{"formula": "a-In–Ga–Zn–O with cation ratio In:Ga:Zn = 3:2:1", "case": "O atom (bonded to 1 In and 2 Ga at 1.86 to 2.24 Å), quenched sample no. 5, free of defects", "xc": "HSE06 on r2SCAN geometries", "remark": "such values missed their lab check; a learned potential made the glass", "¹⁷O quadrupolar coupling constant C_Q [MHz]": 5.54}
{"formula": "amorphous In-Ga oxide (In:Ga = 1:2)", "case": "O atom (bonded to 1 In and 3 Ga; 2.83 Å from the defect) at an O vacancy holding one H (charge +1; as H on metal; the missing O was bonded to 2 In and 1 Ga; nearest metals Ga at 1.9 Å, In at 2.7 Å, Ga at 3.0 Å, Ga at 3.2 Å and In at 3.2 Å)", "xc": "r2SCAN", "remark": "such values missed their lab check; a learned potential made the glass", "¹⁷O quadrupolar coupling constant C_Q [MHz]": -2.08, "quadrupolar asymmetry": 0.32}
{"formula": "amorphous Ga-Zn oxide (Ga:Zn = 1:1)", "case": "O atom (bonded to 2 Ga and 2 Zn; to 2 Ga and 1 Zn without the defect; 3.39 Å from the defect) at an O vacancy holding one H (charge -1; as H on metal; the missing O was bonded to 2 Ga and 1 Zn; nearest metals Ga at 1.2 Å, Ga at 1.8 Å, Zn at 2.1 Å, Ga at 3.4 Å and Ga at 3.7 Å)", "xc": "r2SCAN", "remark": "such values missed their lab check; a learned potential made the glass; metals trap two of the electrons", "¹⁷O quadrupolar coupling constant C_Q [MHz]": 3.06, "quadrupolar asymmetry": 0.79}
{"formula": "non-crystalline In-Zn oxide of metal composition In:Zn = 1:5", "case": "O atom (bonded to 4 Zn; 3.11 Å from the defect) at an O vacancy holding one H (charge +1; as H on metal; the missing O was bonded to 4 Zn; nearest metals Zn at 1.9 Å, Zn at 2.0 Å, Zn at 2.1 Å, Zn at 3.1 Å and Zn at 3.1 Å)", "xc": "HSE06 on r2SCAN geometries", "remark": "such values missed their lab check; a learned potential made the glass", "¹⁷O quadrupolar coupling constant C_Q [MHz]": 3.57}
{"formula": "amorphous In-Ga-Zn oxide (In:Ga:Zn = 1:4:1)", "case": "O atom (bonded to 3 Ga and 1 Zn at 1.93 to 2.05 Å), defect-free, quenched sample 7", "xc": "HSE06 on r2SCAN geometries", "remark": "such values missed their lab check; a learned potential made the glass; the sign means little, as η is near 1", "¹⁷O quadrupolar coupling constant C_Q [MHz]": 1.17}
{"formula": "a-In–Ga–Zn–O with cation ratio In:Ga:Zn = 10:1:1", "case": "O atom (bonded to 4 In; 2.83 Å from the defect) at interstitial H (charge +1; as a hydroxyl; nearest metals In at 2.7 Å, In at 2.7 Å, In at 2.9 Å, Zn at 3.1 Å and In at 3.1 Å)", "xc": "HSE06 on r2SCAN geometries", "remark": "such values missed their lab check; a learned potential made the glass", "¹⁷O quadrupolar coupling constant C_Q [MHz]": -1.74}
{"formula": "amorphous Ga-Zn oxide (Ga:Zn = 5:1)", "case": "O atom (bonded to 3 Ga; 3.12 Å from the defect) at an O vacancy holding one H (charge -1; as H on metal; the missing O was bonded to 3 Ga; nearest metals Ga at 1.8 Å, Ga at 1.8 Å, Ga at 2.5 Å, Ga at 3.4 Å and Ga at 3.7 Å)", "xc": "r2SCAN", "remark": "such values missed their lab check; a learned potential made the glass; metals trap two of the electrons", "¹⁷O quadrupolar coupling constant C_Q [MHz]": 6.44, "quadrupolar asymmetry": 0.22}
{"formula": "a-In–Ga–Zn–O with cation ratio In:Ga:Zn = 2:3:1", "case": "O atom (bonded to 2 In, 1 Ga and 1 Zn at 1.96 to 2.33 Å), quenched sample no. 6, free of defects", "xc": "r2SCAN", "remark": "such values missed their lab check; a learned potential made the glass", "¹⁷O quadrupolar coupling constant C_Q [MHz]": -2.09, "quadrupolar asymmetry": 0.60}
{"formula": "a-In–Ga–Zn–O with cation ratio In:Ga:Zn = 1:3:6", "case": "O atom (bonded to 1 In, 1 Ga and 1 Zn; 2.95 Å from the defect) at an O vacancy holding two H (charge 0; as two H on metals; the missing O was bonded to 3 In and 1 Zn; nearest metals Zn at 2.3 Å, In at 2.3 Å, In at 2.4 Å, In at 2.5 Å and In at 3.0 Å)", "xc": "LAK on r2SCAN geometries", "remark": "such values missed their lab check; a learned potential made the glass", "¹⁷O quadrupolar coupling constant C_Q [MHz]": 4.53}
{"formula": "non-crystalline In-Zn oxide of metal composition In:Zn = 2:1", "case": "O atom (bonded to 3 In and 1 Zn; 3.48 Å from the defect) at an O vacancy (charge 0; the missing O was bonded to 3 In; nearest metals In at 1.6 Å, In at 2.0 Å, In at 2.4 Å, Zn at 3.1 Å and In at 3.5 Å)", "xc": "r2SCAN", "remark": "such values missed their lab check; a learned potential made the glass", "¹⁷O quadrupolar coupling constant C_Q [MHz]": 2.87, "quadrupolar asymmetry": 0.34}
{"formula": "non-crystalline Ga-Zn oxide of metal composition Ga:Zn = 1:2", "case": "O atom (bonded to 1 Ga and 3 Zn; 3.77 Å from the defect) at an O vacancy (charge +2; the missing O was bonded to 1 Ga and 2 Zn; nearest metals Zn at 2.1 Å, Zn at 2.1 Å, Ga at 2.5 Å, Zn at 2.9 Å and Zn at 3.3 Å)", "xc": "LAK on r2SCAN geometries", "remark": "such values missed their lab check; a learned potential made the glass; includes a lasting rearrangement of the glass", "¹⁷O quadrupolar coupling constant C_Q [MHz]": -2.66}
{"formula": "InGaZnO₄ in the amorphous state", "case": "O atom (bonded to 2 In and 2 Zn; 3.71 Å from the defect) at an O vacancy with one H 2.7 Å away (charge -1; as H on metal; the missing O was bonded to 1 In and 2 Zn; the metals nearest to the vacant site are Zn at 1.2 Å, Zn at 1.8 Å, In at 2.3 Å, Ga at 2.9 Å and Ga at 2.9 Å)", "xc": "r2SCAN", "remark": "such values missed their lab check; a learned potential made the glass; metals trap two of the electrons, and in HSE06 such forms are almost never as stable as charge +1", "¹⁷O quadrupolar coupling constant C_Q [MHz]": -3.11, "quadrupolar asymmetry": 0.71}
{"formula": "non-crystalline In-Ga oxide of metal composition In:Ga = 1:5", "case": "O atom (bonded to 1 In and 2 Ga; 3.71 Å from the defect) at interstitial H (charge +1; as a hydroxyl; nearest metals Ga at 2.4 Å, Ga at 2.5 Å, Ga at 2.6 Å, In at 2.8 Å and Ga at 2.8 Å)", "xc": "HSE06 on r2SCAN geometries", "remark": "such values missed their lab check; a learned potential made the glass", "¹⁷O quadrupolar coupling constant C_Q [MHz]": 4.78}
{"formula": "a-In–Ga–Zn–O with cation ratio In:Ga:Zn = 1:3:2", "case": "O atom (bonded to 1 In and 2 Ga; 3.36 Å from the defect) at an O vacancy with one H 3.8 Å away (charge -1; as H on metal; the missing O was bonded to 3 Ga; the metals nearest to the vacant site are Ga at 1.4 Å, In at 2.1 Å, Zn at 2.4 Å, Ga at 3.3 Å and Ga at 3.4 Å)", "xc": "r2SCAN", "remark": "such values missed their lab check; a learned potential made the glass; metals trap two of the electrons, and in HSE06 such forms are almost never as stable as charge +1", "¹⁷O quadrupolar coupling constant C_Q [MHz]": 5.53, "quadrupolar asymmetry": 0.21}
{"formula": "Ga₂O₃ in the amorphous state", "case": "O atom (bonded to 3 Ga; 3.33 Å from the defect) at an O vacancy (charge +2; the missing O was bonded to 3 Ga; nearest metals Ga at 1.6 Å, Ga at 2.5 Å, Ga at 2.7 Å, Ga at 3.2 Å and Ga at 3.3 Å)", "xc": "LAK on r2SCAN geometries", "remark": "such values missed their lab check; a learned potential made the glass", "¹⁷O quadrupolar coupling constant C_Q [MHz]": 5.35}
{"formula": "non-crystalline Ga-Zn oxide of metal composition Ga:Zn = 2:1", "case": "O atom (bonded to 3 Ga; 2.93 Å from the defect) at interstitial H (charge +1; as a hydroxyl; nearest metals Ga at 2.3 Å, Ga at 2.6 Å, Ga at 2.7 Å, Ga at 3.1 Å and Ga at 3.3 Å)", "xc": "r2SCAN", "remark": "such values missed their lab check; a learned potential made the glass; includes a lasting rearrangement of the glass", "¹⁷O quadrupolar coupling constant C_Q [MHz]": 5.60, "quadrupolar asymmetry": 0.20}
{"formula": "a-In–Ga–Zn–O with cation ratio In:Ga:Zn = 1:1:2", "case": "O atom (bonded to 2 Ga and 1 Zn; 3.07 Å from the defect) (the higher in coupling of 2 such) at an O vacancy holding one H (charge +1; as H on metal; the missing O was bonded to 2 Ga and 1 Zn; nearest metals Ga at 1.7 Å, Zn at 2.1 Å, Ga at 2.4 Å, Zn at 3.5 Å and Zn at 3.6 Å)", "xc": "LAK on r2SCAN geometries", "remark": "such values missed their lab check; a learned potential made the glass", "¹⁷O quadrupolar coupling constant C_Q [MHz]": 4.73}
{"formula": "In₂O₃ in the amorphous state", "case": "O atom (bonded to 3 In; 2.00 Å from the defect) at interstitial H (charge -1; as a hydroxyl; nearest metals In at 2.6 Å, In at 2.7 Å, In at 2.9 Å, In at 3.2 Å and In at 3.2 Å)", "xc": "r2SCAN", "remark": "such values missed their lab check; a learned potential made the glass; metals trap two of the electrons, and in HSE06 such forms are almost never as stable as charge +1; includes a lasting rearrangement of the glass", "¹⁷O quadrupolar coupling constant C_Q [MHz]": 3.96, "quadrupolar asymmetry": 0.45}
{"formula": "non-crystalline In-Ga oxide of metal composition In:Ga = 2:1", "case": "O atom (bonded to 3 In and 1 Ga; 3.31 Å from the defect) at interstitial H (charge -1; as H on metal; nearest metals Ga at 1.7 Å, In at 1.9 Å, In at 2.9 Å, In at 3.2 Å and Ga at 3.6 Å)", "xc": "LAK on r2SCAN geometries", "remark": "such values missed their lab check; a learned potential made the glass; usually not the lowest form at this charge; the sign means little, as η is near 1", "¹⁷O quadrupolar coupling constant C_Q [MHz]": -1.83}
{"formula": "non-crystalline In-Zn oxide of metal composition In:Zn = 1:2", "case": "O atom (bonded to 2 In and 2 Zn; 3.76 Å from the defect) at interstitial H (charge -1; as H on metal; nearest metals Zn at 1.6 Å, In at 2.2 Å, Zn at 2.4 Å, Zn at 3.1 Å and In at 3.3 Å)", "xc": "HSE06 on r2SCAN geometries", "remark": "such values missed their lab check; a learned potential made the glass; usually not the lowest form at this charge", "¹⁷O quadrupolar coupling constant C_Q [MHz]": 2.32}
{"formula": "a-In–Ga–Zn–O with cation ratio In:Ga:Zn = 2:1:3", "case": "O atom (bonded to 2 In and 2 Zn; 3.49 Å from the defect) at an O vacancy (charge 0; the missing O was bonded to 2 In, 1 Ga and 1 Zn; nearest metals In at 2.3 Å, In at 2.4 Å, Zn at 2.5 Å, Ga at 3.0 Å and Zn at 3.2 Å)", "xc": "HSE06 on r2SCAN geometries", "remark": "such values missed their lab check; a learned potential made the glass", "¹⁷O quadrupolar coupling constant C_Q [MHz]": -2.81}
{"formula": "a-In–Ga–Zn–O with cation ratio In:Ga:Zn = 5:1:6", "case": "O atom (bonded to 1 Ga and 2 Zn at 1.82 to 1.98 Å), quenched sample no. 6, free of defects", "xc": "r2SCAN", "remark": "such values missed their lab check; a learned potential made the glass", "¹⁷O quadrupolar coupling constant C_Q [MHz]": 3.99, "quadrupolar asymmetry": 0.70}
{"formula": "amorphous In-Ga-Zn oxide (In:Ga:Zn = 3:1:1)", "case": "O atom (bonded to 2 In and 2 Zn; 3.33 Å from the defect) at interstitial H (charge -1; as H on metal; nearest metals Zn at 1.6 Å, In at 1.9 Å, In at 2.3 Å, Zn at 3.0 Å and Zn at 3.5 Å)", "xc": "HSE06 on r2SCAN geometries", "remark": "such values missed their lab check; a learned potential made the glass; usually not the lowest form at this charge; the sign means little, as η is near 1", "¹⁷O quadrupolar coupling constant C_Q [MHz]": -2.02}
{"formula": "non-crystalline In-Ga oxide of metal composition In:Ga = 1:1", "case": "O atom (bonded to 3 In and 1 Ga; to 2 In and 1 Ga without the defect; 3.01 Å from the defect) at interstitial H (charge -1; as a hydroxyl; nearest metals Ga at 2.6 Å, In at 2.7 Å, In at 2.9 Å, In at 2.9 Å and Ga at 2.9 Å)", "xc": "LAK on r2SCAN geometries", "remark": "such values missed their lab check; a learned potential made the glass; metals trap two of the electrons, and in HSE06 such forms are almost never as stable as charge +1; the sign means little, as η is near 1", "¹⁷O quadrupolar coupling constant C_Q [MHz]": -3.41}
{"formula": "non-crystalline In-Ga oxide of metal composition In:Ga = 3:1", "case": "O atom (bonded to 4 In; 3.78 Å from the defect) at an O vacancy (charge 0; the missing O was bonded to 3 In; nearest metals In at 1.6 Å, In at 1.8 Å, In at 2.3 Å, Ga at 3.6 Å and In at 3.8 Å)", "xc": "LAK on r2SCAN geometries", "remark": "such values missed their lab check; a learned potential made the glass", "¹⁷O quadrupolar coupling constant C_Q [MHz]": 2.30}
{"formula": "a-In–Ga–Zn–O with cation ratio In:Ga:Zn = 4:1:1", "case": "O atom (neighbours Zn at 1.89 Å (which has 3 O), Ga at 1.94 Å (5 O), Zn at 2.09 Å (4 O), In at 2.17 Å (6 O); 2.84 Å from the defect) at an O vacancy holding one H (charge +1; as H on metal; the missing O was bonded to 3 In and 1 Zn; nearest metals In at 2.2 Å, In at 2.3 Å, Zn at 2.5 Å, In at 2.6 Å and Ga at 3.3 Å)", "xc": "LAK on r2SCAN geometries", "remark": "such values missed their lab check; a learned potential made the glass", "¹⁷O quadrupolar coupling constant C_Q [MHz]": 3.83, "quadrupolar asymmetry": 0.48}